DFT results

Formula; Symmetry; Method; Result
V2W3Mo4; P-3m1, No. 164; r2SCAN; resistivity times mean free path along worst axis 9.21 ×10⁻¹⁶ Ω m²
NiSbO2I; P21/m; r2SCAN+U+rVV10; sizes of spin moments (with spin-orbit coupling, Ni) 1.61 μB
PdAuZn6; C2/m, No. 12; r2SCAN; "elastic constant (C44) 17.9 GPa; elastic constant (C55) 48.2 GPa; elastic constant (C66) 52.1 GPa; elastic constant (C15) -7.1 GPa; elastic constant (C25) 13.9 GPa; elastic constant (C35) 22.2 GPa"
Co3InSn2; P6/mmm, No. 191; r2SCAN; "colour CIELAB (L*) 75; colour CIELAB (a*) 0.00; colour CIELAB (b*) 3; colour CIELAB (C*) 3"
Rh4IrPt7; P-3m1, No. 164; r2SCAN; "plasma frequency 7.00 eV; rms Fermi velocity 4.05 ×10⁵ m/s; resistivity times mean free path 4.63 ×10⁻¹⁶ Ω m²; lowest plasma frequency 6.17 eV; highest plasma frequency 7.38 eV; resistivity times mean free path along best axis 4.10 ×10⁻¹⁶ Ω m²"
Ni2ScAsO6; R3, No. 146; r2SCAN+U; "electrons per atom (filled shells, Ni 3d) 8.2; band centre from the valence band top (filled shells, Ni 3d) -2.62 eV; electrons per atom (filled shells, Sc 3d) 1.2; band centre from the valence band top (filled shells, Sc 3d) -3.60 eV; electrons per atom (filled shells, As 4s) 0.7; band centre from the valence band top (filled shells, As 4s) -9.75 eV"
Mg2Pd9Au; P4/mmm, No. 123; r2SCAN; "permittivity at 633 nm (ε1) -9.6; permittivity at 633 nm (ε2) 16"
K2U3Te4O18; P-1; r2SCAN; "electrons per atom (filled shells, Te 5s) 1.4; band centre from the valence band top (filled shells, Te 5s) -8.00 eV; electrons per atom (filled shells, Te 5p) 1.9; band centre from the valence band top (filled shells, Te 5p) -4.18 eV; electrons per atom (filled shells, O 2p) 4.7; band centre from the valence band top (filled shells, O 2p) -2.44 eV"